## monolayer PtTe2 on Mo(110)
r²SCAN+rVV10 results
work of separation without relaxation: 1.99 J/m^2
interface distance d: 2.49 Å
contact work function: 4.77 eV
vacuum level shift on adding the 2D layer: -0.0907 eV

## triclinic CuNa7Te2O10 [#2]
DFT-r2SCAN results
crystallographic density Dx: 4.34 g/cm3
decomposition energy ΔEd (compound minus competing phases): 44 meV/atom
cohesive energy Ec: 3.79 eV atom⁻¹

## RuGe (100) covered by PtAl (100)
r²SCAN+rVV10 results
minimum distance across the interface d_min: 2.48 Å
interface dipole Δ: -0.132 eV

## Cr2O3 (01-12) covered by MgTiO3 (01-12), coincidence cell 2
r²SCAN+rVV10 results
work of separation: 3.30 J/m^2
minimum distance across the interface d_min: 1.94 Å
interface dipole Δ: -0.388 eV

## AlN (0001)A covered by Na (111), coincidence cell 3
r²SCAN+rVV10 results
remark: this method failed a lab check: work of separation
work of separation: 1.35 J/m^2

## a-HfO2 with an Os3Ta metal gate
r²SCAN with HSE06 band edges results
remark: a learned potential made the glass; doubtful
p-SBH: 3.74 eV

## CoSi2 (111) covered by Pt2Si3 (0001)
r²SCAN+rVV10 results
work of separation: 3.90 J/m^2
minimum distance across the interface d_min: 2.21 Å
ΔΦ (Pt2Si3 relative to CoSi2): -1.38 eV

## PbF4 (001) grown on TiO2 (100) [P4_2/mnm]
r²SCAN+rVV10 with HSE06 band edges results
Ev(PbF4) - Ev(TiO2): -1.79 eV
Ec(PbF4) - Ec(TiO2): -1.41 eV

## YMgIr [P-62m], (20-21) surface
DFT-r2SCAN results
E_surf: 1.33 J/m^2

## Ge/Si1−xGex (x = 0.0625) heterostructure grown on Si0.5Ge0.5(001)
HSE06+SOC results
Ec(Si0.9375Ge0.0625) - Ec(Ge): -0.629 eV
Ev(Ge) - Ev(Si0.9375Ge0.0625): 0.757 eV
calculated band gap of Ge: 0.681 eV
calculated band gap of Si0.9375Ge0.0625: 0.809 eV

## CuGaO2 (01-12) covered by monoclinic Ga2O3 (100)
r²SCAN+rVV10 results
work of separation: 1.67 J/m^2
minimum distance across the interface d_min: 1.95 Å
interface dipole Δ: -0.307 eV

## La in Cu at 750 K
DFT-r2SCAN results
free energy change per solute atom on segregation from the bulk to grain boundaries: -1.88 eV
segregation energy at the most favorable site: -2.42 eV
volume increase per atom of solute in solid solution: 22.4 Å3

## Fm-3m Ag(100) on P63mc MoN(10-10)
r²SCAN+rVV10 results
work of separation: 2.05 J/m^2
minimum distance across the interface d_min: 2.16 Å
ΔΦ (Ag relative to MoN): -0.114 eV

## GaAs0.6875P0.3125/Zn0.75Mg0.25Se on Ge(110)
HSE06+SOC results
Ev(GaAs0.6875P0.3125) - Ev(Zn0.75Mg0.25Se): 1.02 eV
calculated band gap of GaAs0.6875P0.3125: 1.51 eV
calculated band gap of Zn0.75Mg0.25Se: 2.55 eV

## interface between ZrSi2 and InAs (001)
DFT-r2SCAN results
specific interfacial energy: 0.0704 J/m^2

## CaCrO4 (100) grown on LuVO4 (100)
r²SCAN+rVV10 with HSE06 band edges results
Ev(CaCrO4) - Ev(LuVO4): -0.544 eV
Ec(CaCrO4) - Ec(LuVO4): -1.41 eV

## Fm-3m CoSi2(111) on R-3m BaTiF6(11-20)
r²SCAN+rVV10 results
remark: this method failed a lab check: work of separation
work of separation: 0.222 J/m^2

## YPtSb (110) covered by BaS (100)
r²SCAN+rVV10 results
work of separation: 0.894 J/m^2
minimum distance across the interface d_min: 2.79 Å
interface dipole Δ: -1.05 eV

## P-3m1 MgI2(0001) on P-3m1 Ge2Sb2Te5(0001)
r²SCAN+rVV10 with HSE06 band edges results
Ev(MgI2) - Ev(Ge2Sb2Te5): -2.19 eV
Ec(MgI2) - Ec(Ge2Sb2Te5): 1.61 eV

## InxGa1−xAs (x = 0.375)/InxAl1−xP (x = 0.5625) heterostructure grown on In0.375Ga0.625As(001)
HSE06+SOC results
Ec(In0.5625Al0.4375P) - Ec(In0.375Ga0.625As): 0.625 eV
Ev(In0.375Ga0.625As) - Ev(In0.5625Al0.4375P): 0.606 eV
calculated band gap of In0.375Ga0.625As: 0.743 eV
calculated band gap of In0.5625Al0.4375P: 1.97 eV

## I4/mmm In(110) on P2/c ScTaO4(11-1)
r²SCAN+rVV10 with HSE06 band edges results
remark: this method failed a lab check: a barrier's change between two metals on one substrate
n-SBH: 1.39 eV
p-SBH: 4.40 eV

## NaBr (100) covered by SrF2 (111)
r²SCAN+rVV10 results
work of separation: 0.250 J/m^2
minimum distance across the interface d_min: 2.46 Å
interface dipole Δ: -0.263 eV

## Pb3Cd4Te5F4 [P-4m2]
DFT-HSE06 results
calculated smallest valence-to-conduction band separation at the same k-point: 1.95 eV
calculated electronic band gap Eg with SOC included: 1.38 eV

## I4/mmm BaO2(001) on P-43m Cu3TaSe4(100)
r²SCAN+rVV10 with HSE06 band edges results
Ev(BaO2) - Ev(Cu3TaSe4): -0.657 eV
Ec(BaO2) - Ec(Cu3TaSe4): 0.805 eV

## LiOH (001) covered by Ta2B (001)
r²SCAN+rVV10 results
minimum distance across the interface d_min: 2.13 Å
interface dipole Δ: 4.29 eV

## CdO (100) grown on Zn3Mo2O9 (001)
r²SCAN+rVV10 with HSE06 band edges results
Ev(CdO) - Ev(Zn3Mo2O9): 0.647 eV
Ec(CdO) - Ec(Zn3Mo2O9): -2.88 eV

## SnO2 (101) covered by TiO2 (100) [P4_2/mnm]
r²SCAN+rVV10 results
work of separation: 2.57 J/m^2
minimum distance across the interface d_min: 2.00 Å
interface dipole Δ: 0.213 eV

## BiMgZnInO6 [R3]
derived from HSE06 and from an estimate of the branch point (r²SCAN) results
shifted CNL position E_CNL − EC: 1.090 eV

## a-HfO2 with a Rh metal gate
DFT-r2SCAN results
remark: a learned potential made the glass
Φm of the separated electrode: 4.76 eV
ideal work of separation with unrelaxed surfaces: 1.80 J/m^2

## ZrN (100) covered by VN (100)
r²SCAN+rVV10 results
work of separation: 1.79 J/m^2
minimum distance across the interface d_min: 2.39 Å
ΔΦ (VN relative to ZrN): 1.58 eV

## I4/mmm In(101) on Fm-3m K2Te(111)
r²SCAN+rVV10 with HSE06 band edges results
remark: this method failed a lab check: a barrier's change between two metals on one substrate
n-SBH: 0.851 eV
p-SBH: 1.93 eV

## RbBr (100) grown on Cs2O (0001)
r²SCAN+rVV10 with HSE06 band edges results
Ev(RbBr) - Ev(Cs2O): -4.20 eV
Ec(RbBr) - Ec(Cs2O): -1.11 eV